| Compound | Space group | Case | Method | Remark | Result | lab value |
|---|---|---|---|---|---|---|
| face-centered cubic Cu | - | (110) surface, 9.0 Å film | PBE+D3 | doubtful: it includes the strain energy of another functional's geometry | surface energy per unit area 2.32 J m⁻² | Cu (Fm-3m): mean surface energy = 1.67 J/m² |
| PbSnSe3 | R3m, No. 160 | isolated sheet, 3 layers | rev-vdW-DF2 | doubtful | work function 5.92 eV | - |